DFT results

We ran r²SCAN ΔSCF on r²SCAN+rVV10 geometries on a surface O atom (bonded to 3 Hf, and to W of the adsorbate; 1.0 Å below the adsorbate-free surface's top heavy atom) beside the adsorbed product of the step O-H* + WCl5 → O-WCl4* + HCl on hydroxylated monoclinic HfO2(-111), with 2.3 terminal OH and 2.3 bridging OH per nm² (coverage 0.76 per nm²) (remark: its lab check passed, but had no case like this; the product may have lower forms) and found that its BE(O 1s) relative to E_vac of the surface prior to adsorption (single-line experimental calibration) is 535.76 eV, its oxygen 1s core-electron binding energy shift (ΔCEBE) from the same level in the substrate is 0.56 eV, its O 1s initial-state shift vs. the substrate line is 0.67 eV and its relaxation contribution to the O 1s chemical shift with respect to the substrate peak is -0.11 eV.